Y2GeO5 (Pnma) by DFT (r2SCAN) -> formation energy -3.17 eV per atom
Ba2PCl (R-3m) by r2SCAN+rVV10 -> formation energy -2.00 eV per atom
Ba3AsN (C2/m) by r2SCAN+rVV10 -> formation energy -1.07 eV per atom
MgSc2O4 (Fd-3m) by DFT (r2SCAN) -> formation energy -3.56 eV per atom
LuCuO3 (Pnma) by DFT (r2SCAN) -> formation energy -2.24 eV per atom
Wadsley–Roth Nb9O21(PO4) (I-4) by DFT (r2SCAN) -> formation energy -2.86 eV per atom
Ba4Sn3O10 (I4/mmm) by DFT (r2SCAN) -> formation energy -2.53 eV per atom
EuAsO4 (I41/amd) by DFT (r2SCAN) -> formation energy -2.29 eV per atom
CaGa2P2 (P63/mmc) by DFT (r2SCAN) -> formation energy -0.81 eV per atom
Li2SnTeO6 (Pnn2) by DFT (r2SCAN) -> formation energy -1.75 eV per atom
HgGeTe (P3m1) by r2SCAN+rVV10 -> formation energy 0.02 eV per atom
BiPtSe (P213) by DFT (r2SCAN) -> formation energy -0.39 eV per atom
cubic spinel Zn2GeO4 (Fd-3m) by DFT (r2SCAN) -> formation energy -1.71 eV per atom
LaCuZnAs2 (P3m1) by DFT (r2SCAN) -> formation energy -0.85 eV per atom
ordered Hf0.2Zr0.8C (I4/mmm) by DFT (r2SCAN) -> formation energy -1.02 eV per atom
FeNF2 (C2/m) by r2SCAN+U+rVV10 -> formation energy -1.80 eV per atom